DFT results

compound & symmetry & method & average volume per atom [Å³ per atom] \\
\hline
Ga1 In1 P1 Sb1 & Cm & DFT-PBEsol & 27 \\